DFT-r2SCAN gives trigonal RbCaIrH6 [P3m1] a calculated energy band gap of 3.61 eV.
DD-r2SCANH predicts that rhombohedral ScAlCO [R-3m] has a calculated energy band gap of 1.33 eV.
HSE06+D3 gives monoclinic Hg3HfCl6 [C2/m] a calculated energy band gap of 2.71 eV.
DFT-HSE06 predicts that monoclinic CsAsO2 [P21] has a calculated energy band gap of 4.52 eV.
As measured, BiI3 (R-3) has a band gap of 1.7 eV. r2SCAN+D4 predicts that rhombohedral BiI3 [R-3] has a calculated energy band gap of 2.76 eV.
GW (G₀W₀@r2SCAN) gives monoclinic KNa(IO3)2 [Pc] (start: r²SCAN) a calculated energy band gap of 5.39 eV.
r2SCAN+rVV10 predicts that orthorhombic ordered AuBr0.5Cl0.5 [Pmmn] has a calculated energy band gap of 2.28 eV.
DFT-HSE06 predicts that rhombohedral In2Si2Te3Se3 [R3] has a calculated energy band gap of 0.83 eV.
Experimentally, AgAlSnSe4 (tetragonal) has a band gap of 1.85 eV. DFT-r2SCAN predicts that tetragonal AgAlSnSe4 [I-4] has a calculated energy band gap of 1.50 eV.
vdW-DF-cx gives rhombohedral Sn2TaS2 [R-3m] a calculated energy band gap of 0.00 eV.
DFT-HSE06 predicts that ThTi2O6 [C2/m] has a calculated energy band gap of 4.68 eV.
DFT-r2SCAN predicts that rhombohedral KCd4As3 [R-3m] has a calculated energy band gap of 0.00 eV.
DFT-HSE06 gives HP3-SiS2 a calculated energy band gap of 4.27 eV.
DFT-HSE06 gives monoclinic ZnC2PH6Cl [P21/c] a calculated energy band gap of 4.30 eV.
DD-r2SCANH with spin-orbit coupling predicts that tetragonal CuZn2GaS4 [I-4] has a calculated energy band gap of 2.74 eV.
DFT-HSE06 predicts that monoclinic PdP8 [C2/m] has a calculated energy band gap of 0.45 eV.